Calculated properties

InMgPd$_{6}$ (Cmmm, No. 65)
functional: LAK
mean density of states in a window of roughly ±0.4 eV centred on E$_{F}$: 0.640 states/eV per atom